Task: estimate the transition-state theory on r2SCAN+rVV10 result for the etch step (*N)3Si(OH) + H2O(g) → (*N)2Si(OH)2 + *NH (H2O breaking the Si-N back bond, with a neighbouring group of the surface as the proton's relay) on a-Si3N4 with 4.3 NH2/nm² and 4.3 NH/nm² (at the Si that starts bonded to O at 1.65, N at 1.74, N at 1.75 and N at 1.77 Å, whose 1.75 Å bond breaks, 1.16 nm² cell) (remark: this method missed its lab check on barriers; its edge-sharing tetrahedra may be unusually reactive; one patch of a glass that a learned potential made; one site of one small amorphous model; the surface is metastable, as it has a lower form).
Answer: log10 of the elementary-step rate per free surface site in s⁻¹ from the gas at p = 1 Torr and T = 25 °C -24.5, log10 of the elementary-step rate per free surface site in s⁻¹ from the gas at p = 1 Torr and T = 250 °C -13.3, log10 of the elementary-step rate per free surface site in s⁻¹ from the gas at p = 1 Torr and T = 600 °C -7.2, log base 10 of the per-second reaction rate constant of the adsorbed species at 25 °C -23.0, log base 10 of the per-second reaction rate constant of the adsorbed species at 250 °C -7.9 and log base 10 of the per-second reaction rate constant of the adsorbed species at 600 °C 0.2

Q: What does LAK with a full core hole on r2SCAN geometries give for a hydroxyl's O at interstitial H (charge +1) in amorphous In-Ga-Zn oxide (In:Ga:Zn = 1:3:2) (remark: such values missed their lab check; a learned potential made the glass)?
A: The 16-site average of the O K-edge NEXAFS centroid shift with respect to the same atom in the defect-free cell is 0.90 eV, the O K-edge XANES centroid shift vs. the same atom without the defect (min of 16 sites) is 0.60 eV, the change in centroid energy of an atom's O K-edge absorption on introducing the defect, highest of 16 sites is 1.31 eV and the standard deviation (1σ) of the O K-edge absorption centroid shift over 16 sites is 0.21 eV.

Task: estimate the r2SCAN-D4//ωB97X-D3(BJ) result for the electron-induced dipolar dissociation of gaseous YCl3(NH3) into Cl⁻ and YCl2(NH3)⁺ (remark: not checked against measurements).
Answer: 0 K thermochemical threshold energy 7.65 eV

Task: estimate the LC-ωPBE-D3(BJ)/SMD//B3LYP-D4 result for the breaking of the Sn-O bond in a cluster model of SnO2, Sn(OH)3-OSn(OH)3, on reaction with HCl in the aqueous phase (3 further explicit waters, etchant at 1 mol/L, its parts already together, a path on which the metal first binds the new group) (remark: this method missed its lab check; the change with temperature is unreliable; the metal has fewer neighbors than in many solids, so may react far more easily than its film; the metal may hold too few waters; ωB97M-V's barriers on metals are below measured ones; forms with a further bridge, which can be much lower, were left out).
Answer: decadic logarithm of the Eyring–Polanyi rate per bond in s⁻¹ at 80 °C with the pre-formed etchant complex at 1 mol dm⁻³ 5.6